With r2SCAN, we obtain for the body-centred cubic W(110) / melt-quenched Ta₂N / body-centred cubic W(110) structure with a Ta₂N thickness near 10 Å (the lowest in energy of 3 small samples, listed from the bottom up, close-packed rows parallel) (remark: a learned potential made the glass; the film is partly ordered) an average Bader charge of Ta atoms in the interlayer of 0.85 e and an average Bader charge of N atoms in the interlayer of -1.74 e.
With r2SCAN, we obtain for the fcc Rh(111) / ~20 Å melt-quenched TaN / fcc Rh(111) junction (the lowest in energy of 3 small samples, listed from the bottom up, close-packed rows parallel, the two leads twinned) (remark: a learned potential made the glass) an average Bader charge of Ta atoms in the interlayer of 1.81 e and an average Bader charge of N atoms in the interlayer of -1.68 e.